Formula & Case & Functional & Remark & Result \\
\hline
amorphous gallium-zinc oxide (1:2 Ga:Zn) & O vacancy (charge +1; the missing O was bonded to 4 Zn; nearest metals Zn at 1.8 Å, Zn at 2.4 Å, Zn at 2.5 Å, Zn at 2.5 Å and Ga at 3.2 Å) & DFT-HSE06 & not checked against measurements; a learned potential made the glass & relative energy referenced to the average of the two adjacent charge states (if positive, not stable at any Fermi level) 0.40 eV \\
amorphous Ga-Zn oxide (Ga:Zn = 1:5) & O atom (neighbours Ga at 1.89 Å (which has 4 O), Zn at 1.94 Å (4 O), Zn at 2.05 Å (4 O), Zn at 2.16 Å (4 O); 2.61 Å from the defect) at interstitial H (charge -1; as H on metal; nearest metals Zn at 1.7 Å, Zn at 2.0 Å, Zn at 2.4 Å, Zn at 2.5 Å and Zn at 2.9 Å) & DFT-r2SCAN & not checked against measurements; a learned potential made the glass; usually not the lowest form at this charge; without the cell's charged background, about 0.2 eV higher per unit of positive charge; with the core hole its sign may differ & initial-state O 1s core-level shift (CLS) from the mean O binding energy in the defect-free film -0.13 eV; change in the atom's initial-state O 1s binding energy on introducing the defect -0.32 eV \\
Pt_2 cluster on the hydroxylated ($\bar{1}$11) surface of monoclinic HfO$_2$ with 2.3 nm⁻² terminal OH and 2.3 nm⁻² bridging OH & before reaction with the surface & DFT-PBEsol & the same calculation in r2SCAN+rVV10 missed its lab check; rests on an intact structure that is metastable against reacting with the surface & heaped or upright minus flat-lying energy difference 0.72 eV \\
H-saturated 4H-SiC(0001) surface, one H per top Si & reaction Si-H* + AlMe3 → Si-AlMe2* + CH4 (ligand exchange on a hydrogen-ended surface), periodic cell with a 0.98 nm² cross section & HSE06-D3(BJ)//r2SCAN+rVV10 & not checked against measurements; on the hexagonally stacked one of this polytype's two terraces & activation energy from the adsorbed state 1.60 eV; saddle-point energy relative to the reactant asymptote 1.07 eV; E$_a$,rev (from adsorbed products) 1.73 eV; overall barrier height including desorption, max(E$_j$ − E$_i$) over all states i and later states j 1.60 eV \\